crystal	space group	system	functional	remark	result
BaMgF4	Cmcm	holes	r2SCAN + spin-orbit coupling	The holes are so heavy that they may hop rather than move in bands, which the calculation assumes	900 K Seebeck coefficient when doped to 1e+18 carriers per cubic centimeter 941 μV K⁻¹; 900 K Seebeck coefficient when doped to 1e+19 carriers per cubic centimeter 743 μV K⁻¹; 900 K Seebeck coefficient when doped to 1e+20 carriers per cubic centimeter 544 μV K⁻¹; 900 K Seebeck coefficient when doped to 1e+21 carriers per cubic centimeter 347 μV K⁻¹
Sr2Ca(AsO4)2	R-3m, No. 166	free carriers (electrons)	r2SCAN + spin-orbit coupling	-	900 K Seebeck coefficient when doped to 1e+18 carriers per cubic centimeter -530 μV K⁻¹; 900 K Seebeck coefficient when doped to 1e+19 carriers per cubic centimeter -333 μV K⁻¹; 900 K Seebeck coefficient when doped to 1e+20 carriers per cubic centimeter -152 μV K⁻¹
SrLaGa3O7	Cmm2, No. 35	free carriers (electrons)	HSE06 + spin-orbit coupling	-	900 K Seebeck coefficient when doped to 1e+18 carriers per cubic centimeter -519 μV K⁻¹; 900 K Seebeck coefficient when doped to 1e+19 carriers per cubic centimeter -322 μV K⁻¹; 900 K Seebeck coefficient when doped to 1e+20 carriers per cubic centimeter -144 μV K⁻¹
magnesium orthosilicate	Cmc2_1, No. 36	free holes	HSE06 + spin-orbit coupling	-	900 K Seebeck coefficient when doped to 1e+18 carriers per cubic centimeter 840 μV K⁻¹; 900 K Seebeck coefficient when doped to 1e+19 carriers per cubic centimeter 642 μV K⁻¹; 900 K Seebeck coefficient when doped to 1e+20 carriers per cubic centimeter 444 μV K⁻¹; 900 K Seebeck coefficient when doped to 1e+21 carriers per cubic centimeter 248 μV K⁻¹
CdGa4Sb4S	R3m, No. 160	free carriers (electrons)	r2SCAN + spin-orbit coupling	The undoped crystal's own electrons and holes change the coefficient by 10 μV/K or more up to 10¹⁸ per cm³ at 600 K and up to 10¹⁹ at 900 K, and the second set's often at heavier doping and lower temperature too. Those values hang on the gap, and on giving electrons and holes the same relaxation time. r2SCAN usually makes a gap too narrow. HSE06 gives these bands a gap of 0.55 eV	900 K Seebeck coefficient when doped to 1e+18 carriers per cubic centimeter -141 μV K⁻¹; 900 K Seebeck coefficient when doped to 1e+19 carriers per cubic centimeter -198 μV K⁻¹; 900 K Seebeck coefficient when doped to 1e+20 carriers per cubic centimeter -155 μV K⁻¹
ScNbIr2Sb2	Pmn2_1, No. 31	free carriers (electrons)	r2SCAN + spin-orbit coupling	The undoped crystal's own electrons and holes change the coefficient by 10 μV/K or more up to 10¹⁸ per cm³ at 600 K and up to 10¹⁹ at 900 K, and the second set's often at heavier doping and lower temperature too. Those values hang on the gap, and on giving electrons and holes the same relaxation time. HSE06 gives these bands a gap of 0.94 eV	900 K Seebeck coefficient when doped to 1e+18 carriers per cubic centimeter -105 μV K⁻¹; 900 K Seebeck coefficient when doped to 1e+19 carriers per cubic centimeter -318 μV K⁻¹; 900 K Seebeck coefficient when doped to 1e+20 carriers per cubic centimeter -255 μV K⁻¹; 900 K Seebeck coefficient when doped to 1e+21 carriers per cubic centimeter -90 μV K⁻¹
LaAsO3	P21/m	electrons	r2SCAN + spin-orbit coupling	-	900 K Seebeck coefficient when doped to 1e+18 carriers per cubic centimeter -731 μV K⁻¹; 900 K Seebeck coefficient when doped to 1e+19 carriers per cubic centimeter -533 μV K⁻¹; 900 K Seebeck coefficient when doped to 1e+20 carriers per cubic centimeter -337 μV K⁻¹; 900 K Seebeck coefficient when doped to 1e+21 carriers per cubic centimeter -153 μV K⁻¹
Sr4Ta2O9	P6_3/m, No. 176	free carriers (electrons)	HSE06 + spin-orbit coupling	-	900 K Seebeck coefficient when doped to 1e+18 carriers per cubic centimeter -645 μV K⁻¹; 900 K Seebeck coefficient when doped to 1e+19 carriers per cubic centimeter -447 μV K⁻¹; 900 K Seebeck coefficient when doped to 1e+20 carriers per cubic centimeter -256 μV K⁻¹; 900 K Seebeck coefficient when doped to 1e+21 carriers per cubic centimeter -100 μV K⁻¹